Calculated properties

A phosphorus substitutional on oxygen in a sheet of OsTlOCl4 (1 out of 4) was studied in HSE12s+SOC, where its vacuum work function equals 7.00 eV.
Within AM05, an yttrium substitutional on hafnium in ferroelectric orthorhombic HfO2 (6.25% Y doping) (remark: doubtful: the moment doesn't fit the electron count, so bands are partly filled on this k-mesh) is found to have a total spin magnetic moment of the cell of 0.791 μ_B and a max. atomic spin moment ms of 0.062 μ_B.
Within GGA-PBEsol, the monoclinic Sc6PtSe5(0 1 0) surface (C2/m) (5.7-Å-thick slab) is found to have an electron affinity (EA) of 3.16 eV.
Within r2SCAN+rVV10, the orthorhombic FePd3Cu(0 1 0) surface (Cmcm) (8.9-Å-thick slab) is found to have an average DOS within approximately ±0.2 eV of the Fermi level of 0.393 states/eV per atom, a spin polarization near the Fermi level of -33.73 % and a max. atomic spin moment ms of 3.562 μ_B.
cubic NbW3 (Fm-3m) was studied in r²SCAN, where its average DOS within approximately ±0.2 eV of the Fermi level equals 0.389 states/eV per atom and its mean carrier speed at the Fermi energy equals 7.969 10⁵ m/s.
Within GGA-PBEsol, the hexagonal Na2AgAuTe2(11-20) surface (P-6m2) (9.3-Å-thick slab) is found to have an electron affinity (EA) of 3.29 eV.
the monoclinic In4GaPAs4(0 1 0) surface (Cm) (6.3-Å-thick slab) was studied in HSE, where its electron affinity (EA) equals 4.36 eV.
Within GGA-PBEsol, orthorhombic BaFeNiP2 (Imm2) is found to have a unit-cell edge length a of 3.767 angstrom, a cell parameter along the b axis of 3.767 angstrom and a c of 12.31 angstrom.
The (10-10) surface of LuRe2 (P63/mmc) (4.6 Å film) was studied in HSEsol, where its vacuum work function equals 3.36 eV.
Within MACE-MPA-0 (machine-learned potential), the triclinic In6HgTe4(1 1 0) surface (P-1) (12.1-Å-thick slab) is found to have a surface energy σ of 0.15 J/m².
A tungsten substitutional on molybdenum in A15 Mo3Si (Pm-3n) (1 out of 24) was studied in r2SCAN+SOC, where its average DOS within approximately ±0.4 eV of the Fermi level equals 0.461 states/eV per atom.
Within r²SCAN, a chlorine substitutional on sulfur (site 4 of 7) in monoclinic SnGa4S7 (Pc) (1 out of 14) is found to have a unit-cell edge length a of 7.344 angstrom, a cell parameter along the b axis of 6.577 angstrom, a c of 12.46 angstrom, an average distance from the dopant site to its 3 nearest neighbors of 2.552 angstrom and a change in average atomic volume of 3.094 %.
Au2AlGaS4 (I222) was studied in vdW-DF2, where its ΔHf equals -0.76 eV per atom.
trigonal Nb3V2C2N3 (P3m1) was studied in SCAN+rVV10, where its average DOS within approximately ±0.4 eV of the Fermi level equals 0.507 states/eV per atom.
An aluminum substitutional on gallium in trigonal YCoGa (P31m) (1 out of 9) was studied in BEEF-vdW (remark: doubtful: it includes the strain energy of another functional's geometry), where its substitution energy equals -0.01 eV.
Within HSE, the orthorhombic MoPd2(0 0 1) surface (Cmcm) (11.1-Å-thick slab) (remark: doubtful: it includes the strain energy of another functional's geometry) is found to have a surface energy σ of 1.84 J/m².
Within GGA-PBEsol, a fluorine substitutional on nitrogen (site 2 of 2) in trigonal Nb6CN2 (P312) (1 out of 6) is found to have a substitution energy of 2.11 eV.
An ultrathin sheet of monoclinic ScSb3Se4Te2 (Cm) (layer count 1) was studied in r2SCAN+D3(BJ) (remark: doubtful), where its electron affinity (EA) equals 4.72 eV.
A neutral nitrogen-site vacancy (site 2 of 3) in orthorhombic Mg2MnGaN4 (Pmn21) (32-site supercell) was studied in r²SCAN, where its total spin magnetic moment of the cell equals 9 μ_B and its max. atomic spin moment ms equals 2.340 μ_B.
A niobium substitutional on titanium in tetragonal Ti2IrRhCo2Al2 (P-4m2) (1 out of 8) was studied in r²SCAN, where its average DOS within approximately ±0.4 eV of the Fermi level equals 0.320 states/eV per atom, its spin polarization near the Fermi level equals 96.52 %, its total spin magnetic moment of the cell equals 9 μ_B and its max. atomic spin moment ms equals 1.354 μ_B.
Within r²SCAN, orthorhombic RuB (Immm) is found to have a unit-cell edge length a of 2.917 angstrom, a cell parameter along the b axis of 4.933 angstrom and a c of 5.702 angstrom.
Within HSE06+D3(BJ), a neutral C vacancy in Ti2CF2 (P-3m1) (35-atom cell) is found to have an average DOS within approximately ±0.4 eV of the Fermi level of 0.342 states/eV per atom.
A copper substitutional on palladium in half-Heusler DyPdBi (1 out of 8) was studied in r²SCAN (remark: doubtful: the cells may be in different spin or electronic states, so their differences needn't come from the stated change), where its average DOS within approximately ±0.4 eV of the Fermi level equals 1.097 states/eV per atom, its total spin magnetic moment of the cell equals 38.2 μ_B and its max. atomic spin moment ms equals 4.733 μ_B.
Within GGA-PBEsol, a (101) film of EuRu2As2 (about 8 Å thick, with Sb for the outermost As) is found to have a computed energy band gap of 0.00 eV.
Within GGA-PBEsol, monoclinic Y2ZnSn (P21/m) is found to have a mean atomic volume of 24.9 Å^3/atom.
A neutral ytterbium-site vacancy in trigonal LiYbCu2P2 (P-3m1) (24-atom cell, chemical potentials of the pure elements) was studied in r²SCAN (remark: doubtful), where its formation energy equals 4.67 eV.
orthorhombic InGaAlN3 (Imm2) was studied in DFT-LDA, where its mean atomic volume equals 12.1 Å^3/atom.
Within r²SCAN, the orthorhombic Ta2Ni5(1 1 0) surface (Ibam) (11.0-Å-thick slab) is found to have a vacuum work function of 4.53 eV.
MgSc5CuNi5 (Cm) was studied in GGA-PBEsol, where its ΔHf equals -0.41 eV per atom.
Within HSE12s, the (010) surface of RuBiSb (P21/c) (6.8 Å film) is found to have a computed lowest direct bandgap of 0.243 eV.
Within GGA-PBEsol, trigonal FeCo5Pd2 (P3m1) is found to have a K0 of 222 GPa.
orthorhombic La2Zn4GaAl3 (C222) was studied in r²SCAN, where its unit-cell edge length a equals 6.085 angstrom, its cell parameter along the b axis equals 6.120 angstrom and its c equals 10.64 angstrom.